{"formula": "CoEr6Te2", "sg": "Amm2, No. 38", "xc": "r2SCAN+rVV10", "average Bader volume per Er atom [Å3]": 20.9, "average Bader volume per Co atom [Å3]": 27.7, "average Bader volume per Te atom [Å3]": 36.3}
{"formula": "Ti3Fe8Sn", "sg": "R3m", "xc": "r2SCAN", "average Bader volume per Ti atom [Å3]": 10.9, "average Bader volume per Fe atom [Å3]": 13.9, "average Bader volume per Sn atom [Å3]": 19.6}
{"formula": "Sc4W2Ga3C3", "sg": "C2/c", "xc": "r2SCAN", "average Bader volume per Sc atom [Å3]": 10.5, "average Bader volume per W atom [Å3]": 15.9, "average Bader volume per Ga atom [Å3]": 22.7, "average Bader volume per C atom [Å3]": 13.3}
{"formula": "MgBiBa2O6", "sg": "Fm-3m, No. 225", "xc": "r2SCAN", "average Bader volume per Ba atom [Å3]": 22.4, "average Bader volume per Bi atom [Å3]": 11.8, "average Bader volume per Mg atom [Å3]": 4.6, "average Bader volume per O atom [Å3]": 14.0}
{"formula": "UK3Sb3Se8", "sg": "R-3m, No. 166", "xc": "r2SCAN+rVV10", "average Bader volume per K atom [Å3]": 22.1, "average Bader volume per U atom [Å3]": 21.0, "average Bader volume per Sb atom [Å3]": 22.3, "average Bader volume per Se atom [Å3]": 37.2}
{"formula": "GaIr2BaB", "sg": "I4mm, No. 107", "xc": "r2SCAN", "average Bader volume per Ba atom [Å3]": 26.6, "average Bader volume per Ir atom [Å3]": 21.5, "average Bader volume per Ga atom [Å3]": 20.1, "average Bader volume per B atom [Å3]": 10.2}
{"formula": "strontium metavanadate", "sg": "C2/c, No. 15", "xc": "r2SCAN", "average Bader volume per Sr atom [Å3]": 18.0, "average Bader volume per V atom [Å3]": 7.8, "average Bader volume per O atom [Å3]": 19.1}
{"formula": "C6H7NO2", "sg": "P-1, No. 2", "xc": "r2SCAN+rVV10", "average Bader volume per C atom [Å3]": 9.1, "average Bader volume per H atom [Å3]": 4.8, "average Bader volume per O atom [Å3]": 16.0, "average Bader volume per N atom [Å3]": 14.6}
{"formula": "Y2TaIr4Ge3", "sg": "P-4m2", "xc": "r2SCAN", "average Bader volume per Y atom [Å3]": 15.0, "average Bader volume per Ta atom [Å3]": 14.8, "average Bader volume per Ir atom [Å3]": 22.9, "average Bader volume per Ge atom [Å3]": 15.0}
{"formula": "Hg2PbFr3F9", "sg": "P-3m1, No. 164", "xc": "r2SCAN", "average Bader volume per Fr atom [Å3]": 37.7, "average Bader volume per Pb atom [Å3]": 20.3, "average Bader volume per Hg atom [Å3]": 17.9, "average Bader volume per F atom [Å3]": 15.6}
{"formula": "Ga3Sr2Si2", "sg": "C2/m, No. 12", "xc": "r2SCAN", "average Bader volume per Sr atom [Å3]": 20.0, "average Bader volume per Ga atom [Å3]": 24.7, "average Bader volume per Si atom [Å3]": 24.8}
{"formula": "AuBaAs2", "sg": "Cmcm, No. 63", "xc": "r2SCAN+rVV10", "average Bader volume per Ba atom [Å3]": 26.3, "average Bader volume per Au atom [Å3]": 23.4, "average Bader volume per As atom [Å3]": 24.6}
{"formula": "MgLa3Sr3Te8", "sg": "R-3m, No. 166", "xc": "r2SCAN+rVV10", "average Bader volume per Sr atom [Å3]": 20.5, "average Bader volume per La atom [Å3]": 24.1, "average Bader volume per Mg atom [Å3]": 7.4, "average Bader volume per Te atom [Å3]": 50.7}
{"formula": "Ni4ZrSc2Ge2Si2", "sg": "Immm, No. 71", "xc": "r2SCAN", "average Bader volume per Sc atom [Å3]": 10.3, "average Bader volume per Zr atom [Å3]": 14.4, "average Bader volume per Ni atom [Å3]": 13.6, "average Bader volume per Ge atom [Å3]": 15.9, "average Bader volume per Si atom [Å3]": 19.2}
{"formula": "Sn2Rh3Ac", "sg": "P6/mmm, No. 191", "xc": "r2SCAN", "average Bader volume per Ac atom [Å3]": 25.2, "average Bader volume per Rh atom [Å3]": 20.8, "average Bader volume per Sn atom [Å3]": 18.1}
{"formula": "W5Li7O16", "sg": "P1, No. 1", "xc": "r2SCAN+U", "average Bader volume per Li atom [Å3]": 3.0, "average Bader volume per W atom [Å3]": 9.9, "average Bader volume per O atom [Å3]": 13.9}